Computed values

* W3MoSi2 (space group Fmm2), +1% uniaxial strain along [100]: r²SCAN electronic density of states near the Fermi level (within about 0.2 eV) 0.590 states/eV per atom, E$_{strain}$ 1.530 meV/atom, applied uniaxial stress (σ > 0 for tension) 3.295 GPa
* PdCu8 (space group I4/mmm), +2.4% uniaxial strain along [001], other dimensions held: MVS (remark: doubtful: the k-mesh, or the interpolation on it, may be too coarse) electronic density of states near the Fermi level (within about 0.2 eV) 0.275 states/eV per atom
* V2AlC MAX phase (space group P63/mmc), +0.75% biaxial strain in the (10-10) plane: vdW-DF3-opt1 electronic density of states near the Fermi level (within about 0.2 eV) 0.576 states/eV per atom
* SrCaIrRh$_{3}$ (space group R3m): vdW-DF3-opt2 electronic density of states near the Fermi level (within about 0.2 eV) 1.054 states/eV per atom
* Fe2ZrGa2 (space group I4/mmm): r²SCAN electronic density of states near the Fermi level (within about 0.2 eV) 0.613 states/eV per atom, electron spin polarization in an energy window around E$_{F}$ 21.94 %, largest on-site spin moment 2.622 μB
* AuCu$_{3}$Sn$_{4}$ (space group C2/m), -0.8% biaxial strain in the (100) plane: r²SCAN electronic density of states near the Fermi level (within about 0.2 eV) 0.304 states/eV per atom, E$_{strain}$ 1.516 meV/atom, ⟨σ$_{∥}$⟩ (tension positive) -1.392 GPa
* Cu3AsSe4 (space group I-42m): AM05 electronic density of states near the Fermi level (within about 0.2 eV) 0.397 states/eV per atom
* YFe$_{2}$Ge$_{2}$ (space group I4/mmm): GGA-PBEsol (remark: doubtful: it relaxed to a cell whose proportions differ from the given one's by over 8%) electronic density of states near the Fermi level (within about 0.2 eV) 0.963 states/eV per atom, electron spin polarization in an energy window around E$_{F}$ -51.70 %, largest on-site spin moment 0.620 μB
* Zr$_{3}$AlC (space group Pm$\bar{3}$m), -0.5% biaxial strain in the (001) plane: LAK electronic density of states near the Fermi level (within about 0.2 eV) 0.402 states/eV per atom
* Ru$_{7}$Rh$_{2}$Ni (space group P3m1), -4.5% biaxial strain in the (0001) plane: MS-B86bl electronic density of states near the Fermi level (within about 0.2 eV) 0.930 states/eV per atom
* Mg$_{3}$RuPd$_{2}$InPb$_{2}$ (space group Amm2), on the lattice of Mg3RuPd2InGe2: r²SCAN+rVV10+SOC (remark: doubtful) electronic density of states near the Fermi level (within about 0.2 eV) 0.363 states/eV per atom
* Ti$_{6}$NiAl (space group Pm$\bar{3}$), +1% biaxial strain in the (001) plane: r²SCAN electronic density of states near the Fermi level (within about 0.2 eV) 1.260 states/eV per atom, E$_{strain}$ 1.973 meV/atom, ⟨σ$_{∥}$⟩ (tension positive) 2.052 GPa
* HfCo5 (space group Cmmm): r²SCAN+rVV10 electronic density of states near the Fermi level (within about 0.2 eV) 0.629 states/eV per atom, electron spin polarization in an energy window around E$_{F}$ -56.91 %, largest on-site spin moment 1.782 μB
* ZrHf$_{4}$Co (space group P4/mmm), on the lattice of ZrTi4Co: LDA (VWN) electronic density of states near the Fermi level (within about 0.2 eV) 0.895 states/eV per atom
* Pb2FeMoO6 (space group P4/mmm, #123): TASK electronic density of states near the Fermi level (within about 0.2 eV) 0.322 states/eV per atom, electron spin polarization in an energy window around E$_{F}$ 14.37 %, largest on-site spin moment 4.162 μB
* Cr$_{6}$N (space group P$\bar{3}$1m): LDA electronic density of states near the Fermi level (within about 0.2 eV) 1.116 states/eV per atom
* HfNbPtS6 (space group P3m1), +2% uniaxial strain along [11-20]: r²SCAN+D3(BJ) electronic density of states near the Fermi level (within about 0.2 eV) 0.267 states/eV per atom, E$_{strain}$ 3.648 meV/atom, applied uniaxial stress (σ > 0 for tension) 2.972 GPa
* BaSrAu$_{3}$ (space group Amm2), at 6 GPa: PBEsol+D3(BJ) electronic density of states near the Fermi level (within about 0.2 eV) 0.443 states/eV per atom
* U$_{2}$Pt$_{2}$In (space group P4/mbm): rev-vdW-DF2+SOC (remark: not the ground state) electronic density of states near the Fermi level (within about 0.2 eV) 2.166 states/eV per atom, largest on-site spin moment 1.255 μB, maximum absolute local orbital moment 1.764 μB
* Zr3AlN (space group Cmcm): TM electronic density of states near the Fermi level (within about 0.2 eV) 0.574 states/eV per atom
* CuSnSb2 (space group I-42d): r²SCAN electronic density of states near the Fermi level (within about 0.2 eV) 0.502 states/eV per atom, G$_{VRH}$ 9.31 GPa, Young's modulus (Voigt–Reuss–Hill average) 26.40 GPa, elastic modulus C$_{11}$ 59.65 GPa, elastic modulus C$_{12}$ 52.86 GPa, elastic modulus C$_{13}$ 48.49 GPa
* Bi2FeScO6 (space group P4/mmm): PBEsol+SOC (remark: doubtful) electronic density of states near the Fermi level (within about 0.2 eV) 0.524 states/eV per atom, largest on-site spin moment 1.886 μB
* bcc elemental silver, +3.6% uniaxial strain along [001]: r²SCAN+D3(BJ) electronic density of states near the Fermi level (within about 0.2 eV) 0.264 states/eV per atom, mean Fermi velocity ⟨v$_{F}$⟩ 14.53 10⁵ m/s, applied uniaxial stress (σ > 0 for tension) -1.275 GPa
* NiIr$_{2}$Se$_{4}$ (space group C2/m): HSE electronic density of states near the Fermi level (within about 0.2 eV) 0.454 states/eV per atom
* Fe (space group Fm-3m), +0.5% uniaxial strain along [111]: LDA electronic density of states near the Fermi level (within about 0.2 eV) 1.612 states/eV per atom, mean Fermi velocity ⟨v$_{F}$⟩ 3.791 10⁵ m/s, electron spin polarization in an energy window around E$_{F}$ -6.11 %
* BaRuN3 (space group Cmcm): GGA-PBEsol electronic density of states near the Fermi level (within about 0.2 eV) 0.325 states/eV per atom, energy difference ΔE with respect to the Pmc21 phase -55.90 meV/atom
* 1T-vanadium(IV) sulfide, -1.5% biaxial strain in the (10-10) plane: SCAN+rVV10 electronic density of states near the Fermi level (within about 0.2 eV) 0.701 states/eV per atom, mean Fermi velocity ⟨v$_{F}$⟩ 3.284 10⁵ m/s
* MgCuZn$_{2}$Se$_{4}$ (space group I$\bar{4}$2m), +2% uniaxial strain along [100], other dimensions held: GGA-PBEsol electronic density of states near the Fermi level (within about 0.2 eV) 0.634 states/eV per atom, E$_{strain}$ 1.962 meV/atom, applied uniaxial stress (σ > 0 for tension) 1.374 GPa
* HfRu5Si4 (space group P4/mmm): LDA electronic density of states near the Fermi level (within about 0.2 eV) 0.277 states/eV per atom
* V$_{4}$Mo$_{3}$Rh (space group P4/mmm): LDA electronic density of states near the Fermi level (within about 0.2 eV) 0.910 states/eV per atom
* CaIrFeGe$_{2}$ (space group I$\bar{4}$m2): MS-B86bl electronic density of states near the Fermi level (within about 0.2 eV) 0.411 states/eV per atom, electron spin polarization in an energy window around E$_{F}$ -19.64 %, largest on-site spin moment 1.608 μB
* TaPtSi (space group P$\bar{6}$2m): LAK electronic density of states near the Fermi level (within about 0.2 eV) 0.499 states/eV per atom